According to HSE06 on r2SCAN geometries, a Zn atom (bonded to 4 O; 2.73 Å from the defect) at an O vacancy holding one H (charge -1; as H on metal; the missing O was bonded to 2 In and 1 Zn; nearest metals In at 1.8 Å, In at 1.8 Å, Zn at 2.0 Å, Ga at 3.0 Å and Ga at 3.4 Å) in amorphous InGaZnO4 (cooled at 3 K/ps) (remark: such values missed their lab check; a learned potential made the glass; metals trap two of the electrons, and in HSE06 such forms are almost never as stable as charge +1) has an electric quadrupole interaction constant C_Q(⁶⁷Zn) of 35.3 MHz.
According to transition-state theory on ωB97M-V//r2SCAN+rVV10, the reaction O-H* + HfCpCl3 → O-HfCl3* + CpH (HfCpCl3 = trichloro(cyclopentadienyl)hafnium) on methylated amorphous SiO2 (a model of SiOCH), with 2.8 Si-CH3 and 1.4 OH per nm² (1.45 nm² cell, gas at 10 Pa) (remark: r2SCAN+rVV10 missed its lab check on sticking probabilities; one patch of a glass that a learned potential made; the slab may have a lower form; with estimated vibrations) has a log10(k/s⁻¹) from the adsorbed state at 250 °C of 0.2.